Simulation summary

At the DFT (r2SCAN) level, Pr2O2S (P-3m1, No. 164) shows a mean Bader basin volume (Pr) of 18.2 Å³, a mean Bader basin volume (O) of 15.4 Å³ and a mean Bader basin volume (S) of 29.0 Å³. According to DFT (r2SCAN), Ti2RhSn (P4/mmm, No. 123) has a mean Bader basin volume (Ti) of 11.5 Å³, a mean Bader basin volume (Rh) of 22.1 Å³ and a mean Bader basin volume (Sn) of 21.8 Å³. According to DFT (r2SCAN), Rh4Zn2SnGe (P4/mmm, No. 123) has a mean Bader basin volume (Rh) of 16.3 Å³, a mean Bader basin volume (Zn) of 10.5 Å³, a mean Bader basin volume (Sn) of 14.9 Å³ and a mean Bader basin volume (Ge) of 12.4 Å³. At the r2SCAN+U level, AlTaVO6 (P4_2nm, No. 102) shows a mean Bader basin volume (Al) of 3.2 Å³, a mean Bader basin volume (Ta) of 8.8 Å³, a mean Bader basin volume (V) of 6.9 Å³ and a mean Bader basin volume (O) of 12.0 Å³. According to r2SCAN+rVV10, Tl2Mn3Te6 (C2/m) has a mean Bader basin volume (Tl) of 29.9 Å³, a mean Bader basin volume (Mn) of 12.9 Å³ and a mean Bader basin volume (Te) of 37.1 Å³. At the DFT (r2SCAN) level, Ca2BiIrO8 (Cmmm, No. 65) shows a mean Bader basin volume (Ca) of 11.6 Å³, a mean Bader basin volume (Bi) of 14.3 Å³, a mean Bader basin volume (Ir) of 10.3 Å³ and a mean Bader basin volume (O) of 14.9 Å³. According to r2SCAN+rVV10, KFeSeS (C2, No. 5) has a mean Bader basin volume (K) of 21.7 Å³, a mean Bader basin volume (Fe) of 12.1 Å³, a mean Bader basin volume (Se) of 35.9 Å³ and a mean Bader basin volume (S) of 32.9 Å³. At the r2SCAN+rVV10 level, VO(PO4) (P4/n) shows a mean Bader basin volume (V) of 6.6 Å³, a mean Bader basin volume (P) of 2.7 Å³ and a mean Bader basin volume (O) of 13.4 Å³. According to DFT (r2SCAN), Ba2Au4Zn3Sn (P-4m2, No. 115) has a mean Bader basin volume (Ba) of 25.9 Å³, a mean Bader basin volume (Au) of 27.7 Å³, a mean Bader basin volume (Zn) of 16.3 Å³ and a mean Bader basin volume (Sn) of 23.7 Å³. At the r2SCAN+rVV10 level, Y3GaS (P2_1/m, No. 11) shows a mean Bader basin volume (Y) of 20.4 Å³, a mean Bader basin volume (Ga) of 38.4 Å³ and a mean Bader basin volume (S) of 27.8 Å³. At the DFT (r2SCAN) level, ScNb2Pt9 (P4/mmm, No. 123) shows a mean Bader basin volume (Sc) of 9.2 Å³, a mean Bader basin volume (Nb) of 11.7 Å³ and a mean Bader basin volume (Pt) of 17.3 Å³. According to r2SCAN+rVV10, La3YSb2 (Ibam, No. 72) has a mean Bader basin volume (La) of 27.6 Å³, a mean Bader basin volume (Y) of 25.0 Å³ and a mean Bader basin volume (Sb) of 42.1 Å³. According to DFT (r2SCAN), CaCu5P2 (Immm, No. 71) has a mean Bader basin volume (Ca) of 12.9 Å³, a mean Bader basin volume (Cu) of 13.1 Å³ and a mean Bader basin volume (P) of 17.8 Å³. According to DFT (r2SCAN), YRhIr (Imma, No. 74) has a mean Bader basin volume (Y) of 14.2 Å³, a mean Bader basin volume (Rh) of 18.2 Å³ and a mean Bader basin volume (Ir) of 20.7 Å³. According to DFT (r2SCAN), Rb2PbAs2O7 (C2/c, No. 15) has a mean Bader basin volume (Rb) of 25.9 Å³, a mean Bader basin volume (Pb) of 22.4 Å³, a mean Bader basin volume (As) of 8.2 Å³ and a mean Bader basin volume (O) of 17.4 Å³. At the r2SCAN+rVV10 level, BaCaCdCl6 (P-31c) shows a mean Bader basin volume (Ba) of 28.2 Å³, a mean Bader basin volume (Ca) of 13.0 Å³, a mean Bader basin volume (Cd) of 15.8 Å³ and a mean Bader basin volume (Cl) of 34.8 Å³. According to r2SCAN+rVV10, Bi2SnS4 (C2/m, No. 12) has a mean Bader basin volume (Bi) of 22.6 Å³, a mean Bader basin volume (Sn) of 21.5 Å³ and a mean Bader basin volume (S) of 27.9 Å³. At the DFT (r2SCAN) level, TiFePd4 (Cmmm, No. 65) shows a mean Bader basin volume (Ti) of 9.3 Å³, a mean Bader basin volume (Fe) of 11.6 Å³ and a mean Bader basin volume (Pd) of 16.6 Å³. According to DFT (r2SCAN), V3Mn8Ga (P3m1) has a mean Bader basin volume (V) of 12.1 Å³, a mean Bader basin volume (Mn) of 13.4 Å³ and a mean Bader basin volume (Ga) of 15.6 Å³. At the DFT (r2SCAN) level, Sc2AgAu4Al (R-3m, No. 166) shows a mean Bader basin volume (Sc) of 10.4 Å³, a mean Bader basin volume (Ag) of 17.7 Å³, a mean Bader basin volume (Au) of 23.9 Å³ and a mean Bader basin volume (Al) of 8.4 Å³. At the r2SCAN+U+rVV10 level, Li4MoBr6F (F-43m) shows a mean Bader basin volume (Li) of 3.7 Å³, a mean Bader basin volume (Mo) of 15.2 Å³, a mean Bader basin volume (Br) of 39.4 Å³ and a mean Bader basin volume (F) of 20.3 Å³. At the r2SCAN+U level, Ca2CoNpO6 (P2_1/c, No. 14) shows a mean Bader basin volume (Ca) of 11.7 Å³, a mean Bader basin volume (Co) of 9.1 Å³, a mean Bader basin volume (Np) of 13.7 Å³ and a mean Bader basin volume (O) of 13.4 Å³. At the DFT (r2SCAN) level, Rb2TaPd3S6 (Fmmm, No. 69) shows a mean Bader basin volume (Rb) of 29.0 Å³, a mean Bader basin volume (Pd) of 19.6 Å³, a mean Bader basin volume (Ta) of 12.0 Å³ and a mean Bader basin volume (S) of 26.9 Å³. At the DFT (r2SCAN) level, LaCo2PN (Cmcm, No. 63) shows a mean Bader basin volume (La) of 17.8 Å³, a mean Bader basin volume (Co) of 11.2 Å³, a mean Bader basin volume (P) of 16.7 Å³ and a mean Bader basin volume (N) of 11.8 Å³.